SrPb3GeSe5 (R3m), start: r²SCAN | G₀W₀@r²SCAN | minimum direct band gap E_g (G0W0 on r2SCAN) 1.13 eV | r2SCAN-based G0W0 direct–fundamental gap difference 0.00 eV